Simulation summary

hexagonal Re(0001)/tetragonal NdSF(001) Schottky contact by r²SCAN+rVV10 with HSE06 band edges (remark: this method failed a lab check: a barrier's change between two metals on one substrate; 4f levels left out) -> electron barrier -0.128 eV, hole barrier 2.18 eV
monolayer GaS on a 1T-TaS2 electrode by r²SCAN+rVV10 with HSE06 band edges (remark: this method failed a lab check: a barrier's change between two contacts, against spectra) -> electron barrier 1.66 eV, hole barrier 1.62 eV
cubic V(100)/hexagonal MgMoN2(10-12) Schottky contact by r²SCAN+rVV10 with HSE06 band edges (remark: this method failed a lab check: a barrier's change between two metals on one substrate) -> electron barrier 1.12 eV, hole barrier 0.162 eV
hexagonal Ti5Si3(10-10)/monoclinic As2Te3(001) Schottky contact by r²SCAN+rVV10 with HSE06 band edges (remark: this method failed a lab check: a barrier's change between two metals on one substrate) -> electron barrier 0.0408 eV, hole barrier 0.624 eV
V(110) deposited on LiF(001) by r²SCAN+rVV10 with HSE06 band edges -> electron barrier 4.95 eV
Sc on InGaAs2(001) by r²SCAN with HSE06 band edges (remark: this method failed a lab check: a barrier's change between two contacts on one III–V crystal; this method failed a lab check: a barrier's change between two nitrides or other such compounds on Si or Ge) -> electron barrier -0.317 eV, hole barrier 0.836 eV
Mo(110) deposited on brookite-structured TiO2(110) by r²SCAN+rVV10 with HSE06 band edges -> electron barrier 0.373 eV
cubic Ta(110)/hexagonal BaAgP(11-20) Schottky contact, coincidence cell 2 by r²SCAN+rVV10 with HSE06 band edges (remark: this method failed a lab check: a barrier's change between two metals on one substrate) -> electron barrier 0.0963 eV, hole barrier 0.639 eV
cubic TbHg(100)/tetragonal MgAs4(100) Schottky contact by r²SCAN+rVV10 with HSE06 band edges (remark: this method failed a lab check: a barrier's change between two metals on one substrate; 4f levels left out) -> electron barrier 0.560 eV, hole barrier 0.842 eV
PtGa2 on ZnTe(001) by r²SCAN with HSE06 band edges (remark: this method failed a lab check: a barrier's change between two contacts on one III–V crystal; this method failed a lab check: a barrier's change between two nitrides or other such compounds on Si or Ge) -> electron barrier 1.28 eV, hole barrier 0.680 eV
cubic Al(110)/rhombohedral LaCuO2(11-20) Schottky contact, coincidence cell 3 by r²SCAN+rVV10 with HSE06 band edges (remark: this method failed a lab check: a barrier's change between two metals on one substrate) -> electron barrier 0.988 eV, hole barrier 2.83 eV
cubic Cu(111)/monoclinic HfO2(10-1) Schottky contact by r²SCAN+rVV10 with HSE06 band edges (remark: this method failed a lab check: a barrier's change between two metals on one substrate) -> electron barrier 2.15 eV, hole barrier 3.52 eV